| crystal | case | theory | remark | result |
|---|---|---|---|---|
| Si dangling bond (three C back bonds) near the interface of SiO2 with the polar faces of 4H-SiC | 0.8 Å into the 4H-SiC from interface 1, the Si face, (0001), of 4H-SiC against SiO2, total charge 0, reaction: Si• + HCl → Si-Cl + H | HISS + transition-state theory with a kT/h prefactor | one path at one site in one model; the released atom ends up bonded, not free; an end point may not be fully relaxed; the reactants have a lower arrangement; not checked against measurements | log10(k_forward [s⁻¹]), ZPE included, at 125 °C -4.8; log10(k_forward [s⁻¹]), ZPE included, at 400 °C 2.7 |
| an O vacancy near the interface of amorphous Al2O3 on bixbyite In2O3(001) | 7.3 Å into the bixbyite In2O3 from interface 1, total charge +2, reaction: H in the O vacancy + H on a nearby anion → the vacancy + H2 | r2SCAN + transition-state theory with a kT/h prefactor | one path at one site in one model; may include a change elsewhere in the stack; an end point may not be fully relaxed; not checked against measurements | log10(k_forward [s⁻¹]), ZPE included, at 125 °C 6.2; log10(k_forward [s⁻¹]), ZPE included, at 400 °C 9.2 |
| O vacancy near the amorphous HfO2/amorphous Al2O3 interface | 0.1 Å into the amorphous Al2O3 from interface 1, total charge +1, reaction: H in the O vacancy → the vacancy + H on a nearby anion | HISS + transition-state theory with a kT/h prefactor | one path at one site in one model; not checked against measurements | log10(k_forward [s⁻¹]), ZPE included, at 125 °C -15.3; log10(k_forward [s⁻¹]), ZPE included, at 400 °C -3.5 |
| regular In–O bond near the a-SiO2/a-InGaZnO4 interface (model 2) | 0.2 Å into the amorphous SiO2 from interface 2, total charge 0, reaction: In-O + H2O → In-OH + H-O | RPBE + transition-state theory with a kT/h prefactor | one path at one site in one model; the bonds that change differ from those named; the reactants have a lower arrangement; not checked against measurements | log10(k_forward [s⁻¹]), ZPE included, at 125 °C 3.2; log10(k_forward [s⁻¹]), ZPE included, at 400 °C 7.4 |
| regular Al-O bond near the a-Al2O3/a-InGaZn4O7 interface | 1.3 Å into the amorphous Al2O3 from interface 2, total charge 0, reaction: among the atoms of Al-O + HF, a step that breaks Ga-O, In-O, Zn-F, Zn-O, O-Al, O-H, Al-O and Al-O and forms In-O, Zn-O, O-Al, O-H, O-Al, Al-O, Al-F and Al-F | r2SCAN+rVV10 + transition-state theory with a kT/h prefactor | one path at one site in one model; a more direct path may be much lower; more than one step, with one saddle converged; not checked against measurements | log10(k_forward [s⁻¹]), ZPE included, at 125 °C -9.5; log10(k_forward [s⁻¹]), ZPE included, at 400 °C -0.1; log10 kr (s⁻¹, ZPE-corrected, T = 125 °C) -4.3; log10 kr (s⁻¹, ZPE-corrected, T = 400 °C) 3.0 |
| regular Ga-O bond near the a-Al2O3/a-InGaZnO4 interface | 2.3 Å into the amorphous InGaZnO4 from interface 1, total charge 0, reaction: among the atoms of Ga-O + H2, a step that breaks Ga-O, In-O, In-O, In-O, Zn-O, Zn-O, Zn-O, O-Al and H-H and forms In-O, In-O, Zn-O, Zn-H, Zn-O, O-H and O-Al | r2SCAN + transition-state theory with a kT/h prefactor | one path at one site in one model; a more direct path may be much lower; may include a change elsewhere in the stack; not checked against measurements | log10(k_forward [s⁻¹]), ZPE included, at 125 °C 1.0; log10(k_forward [s⁻¹]), ZPE included, at 400 °C 6.1; log10 kr (s⁻¹, ZPE-corrected, T = 125 °C) 10.2; log10 kr (s⁻¹, ZPE-corrected, T = 400 °C) 11.6 |
| near-interface Ga dangling bond backed by three N, Al2SiO5 on GaN(0001) | 0.9 Å into the GaN from interface 1, the Ga face, (0001), of GaN against Al2SiO5, total charge 0, reaction: Ga• + H2 → Ga-H + H | RPBE + transition-state theory with a kT/h prefactor | one path at one site in one model; the released atom ends up bonded, not free; not checked against measurements | log10(k_forward [s⁻¹]), ZPE included, at 125 °C 6.5; log10(k_forward [s⁻¹]), ZPE included, at 400 °C 9.3 |
| a Si dangling bond (backed by three Si) near the interface of HfO2 on Si(001) | 0.6 Å into the Si from interface 1, the upper (001) face of Si against HfO2, total charge 0, reaction: Si• + H2O → Si-OH + H | r2SCAN + transition-state theory with a kT/h prefactor | one path at one site in one model; the released atom ends up bonded, not free; an end point may not be fully relaxed; more than one step, with one saddle converged; not checked against measurements | log10(k_forward [s⁻¹]), ZPE included, at 125 °C -2.9; log10(k_forward [s⁻¹]), ZPE included, at 400 °C 3.8; log10 kr (s⁻¹, ZPE-corrected, T = 125 °C) -1.2; log10 kr (s⁻¹, ZPE-corrected, T = 400 °C) 4.8 |
| oxygen vacancy near the interface between Al2O3 and Ga-terminated GaAs(001) | 0.1 Å into the amorphous Al2O3 from interface 1, the upper cation-terminated (001) face of GaAs against Al2O3, total charge 0, reaction: the O vacancy + H2 → 2 H on its cations | HISS + transition-state theory with a kT/h prefactor | one path at one site in one model; not checked against measurements | log10(k_forward [s⁻¹]), ZPE included, at 125 °C 10.5; log10(k_forward [s⁻¹]), ZPE included, at 400 °C 11.7; log10 kr (s⁻¹, ZPE-corrected, T = 125 °C) -7.1; log10 kr (s⁻¹, ZPE-corrected, T = 400 °C) 1.3 |
| regular Si-N bond near the interface of nitrided SiO2 on Si(001) | 1.5 Å into the amorphous SiO2 from interface 1, total charge 0, reaction: Si-N + H2 → Si-H + H-N | r2SCAN+rVV10 + transition-state theory with a kT/h prefactor | one path at one site in one model; may include a change elsewhere in the stack; the reactants have a lower arrangement; not checked against measurements | log10(k_forward [s⁻¹]), ZPE included, at 125 °C -11.5; log10(k_forward [s⁻¹]), ZPE included, at 400 °C -1.3 |
| V_O centre in the near-interface region of Al2O3 on cation-terminated In0.5Ga0.5As(001) | 5.8 Å into the amorphous Al2O3 from interface 1, the upper cation-terminated (001) face of In0.5Ga0.5As against Al2O3, total charge +1, reaction: H in the O vacancy → the vacancy + H on a nearby anion | HISS + transition-state theory with a kT/h prefactor | one path at one site in one model; not checked against measurements | log10(k_forward [s⁻¹]), ZPE included, at 125 °C -19.1; log10(k_forward [s⁻¹]), ZPE included, at 400 °C -5.8 |
| an O vacancy near the interface of amorphous HfO2 on amorphous InGaZnO4 | 2.6 Å into the amorphous InGaZnO4 from interface 2, total charge +1, reaction: H in the O vacancy → the vacancy + H on a nearby anion | HISS + transition-state theory with a kT/h prefactor | one path at one site in one model; not checked against measurements | log10(k_forward [s⁻¹]), ZPE included, at 125 °C -11.0; log10(k_forward [s⁻¹]), ZPE included, at 400 °C -1.0; log10 kr (s⁻¹, ZPE-corrected, T = 125 °C) -5.6; log10 kr (s⁻¹, ZPE-corrected, T = 400 °C) 2.2 |
| host-network oxygen near the interface of a-In2O3 covered by a-HfO2 | 5.4 Å into the amorphous HfO2 from interface 1, total charge +1, reaction: O-H → H on another O, sought towards the channel's middle | HSE06 + transition-state theory with a kT/h prefactor | one path at one site in one model; not checked against measurements | log10(k_forward [s⁻¹]), ZPE included, at 125 °C 9.0; log10(k_forward [s⁻¹]), ZPE included, at 400 °C 10.9; log10 kr (s⁻¹, ZPE-corrected, T = 125 °C) 4.6; log10 kr (s⁻¹, ZPE-corrected, T = 400 °C) 8.2 |
| •Ga≡N3 defect near the interface of Si3N4 on polar-face Al0.25Ga0.75N | 0.6 Å into the Al0.25Ga0.75N from interface 1, the metal face, (0001), of Al0.25Ga0.75N against Si3N4, total charge 0, reaction: among the atoms of Ga• + HF, a step that breaks Al-H and N-H and forms H-H | r2SCAN+rVV10 + transition-state theory with a kT/h prefactor | one path at one site in one model; a more direct path may be much lower; a carrier stays in the bands, so the reacting atoms have another charge; not checked against measurements | log10(k_forward [s⁻¹]), ZPE included, at 125 °C 2.5; log10(k_forward [s⁻¹]), ZPE included, at 400 °C 7.0 |
| regular Zn-O bond near the a-HfO2/a-In3GaZn2O8 interface | 0.9 Å into the amorphous HfO2 from interface 1, total charge 0, reaction: among the atoms of Zn-O + HF, a step that breaks O-H and Hf-O and forms Zn-O, O-Hf and O-H | HSE06 + transition-state theory with a kT/h prefactor | one path at one site in one model; a more direct path may be much lower; more than one step, with one saddle converged; not checked against measurements | log10(k_forward [s⁻¹]), ZPE included, at 125 °C -1.1; log10(k_forward [s⁻¹]), ZPE included, at 400 °C 4.9; log10 kr (s⁻¹, ZPE-corrected, T = 125 °C) -8.5; log10 kr (s⁻¹, ZPE-corrected, T = 400 °C) 0.5 |
| O vacancy near the interface in Hf0.5Zr0.5O2/SiO2/Si(001) | 0.1 Å into the amorphous SiO2 from interface 2, the first interface of SiO2 with Hf0.5Zr0.5O2, total charge 0, reaction: the O vacancy + H2 → 2 H on its cations | RPBE + transition-state theory with a kT/h prefactor | one path at one site in one model; not checked against measurements | log10(k_forward [s⁻¹]), ZPE included, at 125 °C 10.2; log10(k_forward [s⁻¹]), ZPE included, at 400 °C 11.6; log10 kr (s⁻¹, ZPE-corrected, T = 125 °C) -16.2; log10 kr (s⁻¹, ZPE-corrected, T = 400 °C) -4.1 |